Simulation summary

Formula	System	Theory	Remark	Transition-state energy relative to the separated reactants [eV]	ΔE‡ (from the adsorbed state) [eV]
OH-terminated amorphous HfO₂ (6.7 OH nm⁻²)	reaction [C3H4F3S]* + Hf(NMe2)4 → NMe2* + [C3H4F3S]Hf(NMe2)3 (Hf(NMe2)4 = tetrakis(dimethylamido)hafnium) at a full inhibitor layer of CF3C2H4SH (bound by CF3C2H4SH + OH* → C3H4SF3* + H2O; 3.3 per nm²), 1.19 nm² cell	rev-vdW-DF2//r²SCAN+rVV10	not checked against measurements; from a constrained structure, not a true saddle; one patch of a glass that a learned potential made	1.07	1.76